{"formula": "the reaction Mo(cyclo[C(CH2CH2)CHCHCHCH])* → Mo* + cyclo[C(CH2CH2)CHCHCHCH]* on Mo(110)", "xc": "rev-vdW-DF2", "remark": "this method missed its lab check; the barrier may be far too high, as the path may not begin at the reactant's lowest pose; DFT didn't follow the whole path", "ETS − EIS, with the adsorbed reactant as initial state [eV]": 1.01}
{"formula": "formation of Mo(HBr)(NH)Br* from Mo(NH2)Br2* on the Mo/N-terminated (001) surface of β-Mo2N", "xc": "RPBE//rev-vdW-DF2", "remark": "only an estimate, as no saddle converged", "ETS − EIS, with the adsorbed reactant as initial state [eV]": 1.92}